First-principles data

1. gaseous GeBr2I, name: dibromoiodogermyl radical: ωB97X-D3(BJ) Hirshfeld charge on Ge 0.27 e, Hirshfeld charge per Br atom -0.11 e, Hirshfeld charge on I -0.05 e, Hirshfeld ρs(Ge) 0.51, integrated spin density on each Br atom (Hirshfeld partitioning) 0.14, Hirshfeld ρs(I) 0.20
2. gaseous GeCl(OH)2, name: chlorodihydroxogermanium: ωB97X-D3(BJ) Hirshfeld charge on Ge 0.45 e, Hirshfeld charge on Cl -0.18 e, sum of the O and H Hirshfeld charges in each hydroxo ligand -0.14 e, Hirshfeld ρs(Ge) 0.60, Hirshfeld ρs(Cl) 0.15, Hirshfeld spin population per hydroxo ligand 0.12
3. gaseous GeHF2Cl⁺, doublet, cation of: chlorodifluorogermane: ωB97X-D3(BJ) Hirshfeld charge on Ge 0.78 e, Hirshfeld charge on H 0.07 e, Hirshfeld charge per F atom -0.14 e, Hirshfeld charge on Cl 0.44 e, Hirshfeld ρs(Ge) 0.02, Hirshfeld ρs(H) 0.00
4. gaseous GeMeCl⁻, doublet, anion of: chloro(methyl)germanium: ωB97X-D3(BJ) Hirshfeld charge on Ge -0.29 e, net Hirshfeld charge on the Me ligand -0.29 e, Hirshfeld charge on Cl -0.42 e, Hirshfeld ρs(Ge) 0.85, CH3 spin population (Hirshfeld) 0.09, Hirshfeld ρs(Cl) 0.06
5. gaseous GeH2(NMe2)⁻, singlet, anion of: (dimethylamido)dihydridogermanium: ωB97X-D3(BJ) Hirshfeld charge on Ge -0.23 e, lowest Hirshfeld charge q(H) of any H atom bonded only to the central Ge -0.17 e, highest Hirshfeld charge on a terminal H atom bonded to the central Ge -0.16 e, q_Hirshfeld(NMe2) -0.44 e
6. gaseous GeMe3(O2CH)⁻, doublet, in loosely held pieces, anion of: (formato)trimethylgermane: ωB97X-D3(BJ) (remark: the ion is at best metastable) Hirshfeld charge on Ge 0.23 e, Hirshfeld ρs(Ge) 0.71
7. gaseous GeF2⁻, doublet, anion of: difluorogermylene: ωB97X-D3(BJ) Hirshfeld charge on Ge -0.26 e, Hirshfeld charge per F atom -0.37 e, Hirshfeld ρs(Ge) 0.90, integrated spin density on each F atom (Hirshfeld partitioning) 0.05
8. gaseous GeH3(NEtMe)⁺, doublet, cation of: (ethylmethylamino)germane: ωB97X-D3(BJ) Hirshfeld charge on Ge 0.46 e, Hirshfeld charge on each terminal H atom bonded to the central Ge -0.01 e, sum of Hirshfeld atomic charges over the ethylmethylamido ligand 0.57 e, Hirshfeld ρs(Ge) 0.02, Hirshfeld spin on each terminal H bound directly to the central Ge 0.01, Hirshfeld spin population on the NEtMe ligand 0.95
9. gaseous GeH2(NHMe2)⁺, doublet, cation of: (dimethylamine)dihydridogermanium: ωB97X-D3(BJ) Hirshfeld charge on Ge 0.44 e, Hirshfeld charge on each terminal H atom bonded to the central Ge -0.01 e, Hirshfeld charge on the dimethylamine ligand 0.57 e, Hirshfeld ρs(Ge) 0.78, Hirshfeld spin on each terminal H bound directly to the central Ge 0.07, Hirshfeld spin population on the dimethylamine ligand 0.08
10. gaseous Ge(tBu)Cl3, name: (tert-butyl)trichlorogermane: ωB97X-D3(BJ) Hirshfeld charge on Ge 0.41 e, Hirshfeld charge on the tert-butyl group 0.02 e, Hirshfeld charge per Cl atom -0.14 e
11. gaseous Ge(dmamp)2, name: bis(1-dimethylamino-2-methyl-2-propoxo)germanium: ωB97X-D3(BJ) Hirshfeld charge on Ge 0.21 e, least positive Hirshfeld charge on one 1-dimethylamino-2-methyl-2-propoxo ligand -0.13 e, most positive Hirshfeld charge on one 1-dimethylamino-2-methyl-2-propoxo ligand -0.09 e
12. gaseous GeH3(SiH3)⁺, doublet, cation of: (silyl)germane: ωB97X-D3(BJ) Hirshfeld charge on Ge 0.47 e, Hirshfeld charge on each terminal H atom bonded to the central Ge 0.02 e, silyl Hirshfeld charge 0.48 e, Hirshfeld ρs(Ge) 0.42, Hirshfeld spin on each terminal H bound directly to the central Ge 0.03, Hirshfeld spin population of the silyl group 0.50
13. gaseous GeMe3(Me-amd)⁺, doublet, cation of: (N,N'-dimethylacetamidinato)trimethylgermane: ωB97X-D3(BJ) Hirshfeld charge on Ge 0.48 e, stockholder (Hirshfeld) charge on each methyl ligand -0.03 e, Hirshfeld charge on the N,N'-dimethylacetamidinato ligand 0.58 e, Hirshfeld ρs(Ge) 0.01, Hirshfeld spin population per CH3 ligand 0, Hirshfeld spin population on the N,N'-dimethylacetamidinato ligand 0.98
14. gaseous GeFI2⁻, singlet, anion of: fluorodiiodogermyl radical: ωB97X-D3(BJ) Hirshfeld charge on Ge 0.07 e, Hirshfeld charge on F -0.32 e, Hirshfeld charge per I atom -0.38 e
15. gaseous GeMe3(OPh)⁺, doublet, cation of: trimethyl(phenoxy)germane: ωB97X-D3(BJ) Hirshfeld charge on Ge 0.52 e, stockholder (Hirshfeld) charge on each methyl ligand -0.01 e, Hirshfeld charge on the phenoxo ligand 0.50 e, Hirshfeld ρs(Ge) 0.01, Hirshfeld spin population per CH3 ligand 0.01, Hirshfeld spin population on the phenoxo ligand 0.98
16. gaseous GeCl3(NH2)⁻, doublet, anion of: aminotrichlorogermane: ωB97X-D3(BJ) Hirshfeld charge on Ge 0.24 e, least positive Hirshfeld partial charge among the chlorine atoms -0.37 e, most positive stockholder (Hirshfeld) charge of any Cl atom -0.31 e, Hirshfeld partial charge on the amido ligand -0.20 e, Hirshfeld ρs(Ge) 0.48, lowest Hirshfeld spin population among the chlorine atoms 0.08